{"compound": "(Bi, Sc) co-substituted perovskite SrTiO3 (4 Bi on Sr sites and 4 Sc on Ti sites per 8 formula units)", "system": "one quasi-random cell, stress-free", "method": "DFT (PBEsol)", "remark": "not checked against measurements", "E_form from 0.5 perovskite-type SrTiO3 and 0.5 perovskite-type BiScO3 [meV per formula unit]": 90.5}